Calculated properties

Task: estimate the r2SCAN result for Pb2ZrTiO6 (P4mm) (remark: doubtful: it includes the strain energy of another functional's geometry).
Answer: energy relative to the Amm2 phase -12.45 meV per atom

Task: estimate the revPBE result for CdSnF₆ (No. 148).
Answer: effective mass of electrons 0.56 m₀